Within PBE, SrSiB₂O₆ (C2/c) is found to have a theoretical density of 4.35 g/cm^3, an energy relative to competing phases of 310 meV/atom and an atomisation energy per atom of 6.18 eV/atom.

Within r2SCAN, IrMn (I4₁/amd) is found to have a theoretical density of 15.08 g/cm^3, an energy relative to competing phases of 30 meV/atom, an atomisation energy per atom of 5.62 eV/atom and a N(E_F) of 0.55 per eV per atom.

Within r2SCAN, Lu2Mn3FeB4 (P42/mcm) is found to have a theoretical density of 8.82 g/cm^3, an energy relative to competing phases of 50 meV/atom, an atomisation energy per atom of 5.19 eV/atom and a N(E_F) of 0.38 per eV per atom.

Within PBE, Ge₂SiO₆ (Fdd2) is found to have a theoretical density of 3.07 g/cm^3, an energy relative to competing phases of 9 meV/atom and an atomisation energy per atom of 5.40 eV/atom.

Na₄CO₃F₂ (P1) was studied in r2SCAN, where its theoretical density equals 2.55 g/cm^3 and its atomisation energy per atom equals 4.48 eV/atom.

NbIBr₃ (C2/m) was studied in r2SCAN, where its theoretical density equals 4.53 g/cm^3, its energy relative to competing phases equals -5 meV/atom and its atomisation energy per atom equals 3.29 eV/atom.

Mo₃RbTe₃ (P6₃/m) was studied in r2SCAN+rVV10, where its theoretical density equals 6.50 g/cm^3, its energy relative to competing phases equals -90 meV/atom and its atomisation energy per atom equals 4.35 eV/atom.

HfNiN₂ (I4₁/amd) was studied in r2SCAN, where its theoretical density equals 10.41 g/cm^3, its energy relative to competing phases equals 71 meV/atom and its atomisation energy per atom equals 6.17 eV/atom.